Simulation summary

monoclinic Ru3Pd3Al2Ga4 intermetallic (space group C2/m, monoclinic) was studied in PET-OMAD-S (machine-learned potential), where its transverse speed of sound in a polycrystal equals 2.831 km/s and its elastic Debye temperature equals 394.3 K.
Within PET-MAD-S 1.6 (machine-learned potential), monoclinic Ag3 Cu1 Hg2 Sn2 Te8 (space group C2, monoclinic) is found to have a transverse speed of sound in a polycrystal of 1.379 km/s and an elastic Debye temperature of 144.1 K.